Calculated properties

When an O atom (bonded to 1 In, 2 Ga and 1 Zn; to 2 Ga and 1 Zn without the defect; 3.83 Å from the defect) at an O vacancy holding one H (charge -1; as H on metal; the missing O was bonded to 2 In, 1 Ga and 1 Zn; nearest metals In at 1.3 Å, In at 2.1 Å, Ga at 2.3 Å, Zn at 2.7 Å and Ga at 3.4 Å) in amorphous InGaZnO4 quenched at 3 K/ps is calculated with LAK on r²SCAN geometries (remark: such values missed their lab check; a learned potential made the glass; metals trap two of the electrons, and in HSE06 such forms are almost never as stable as charge +1), the quadrupole coupling C_Q of ¹⁷O is -3.81 MHz.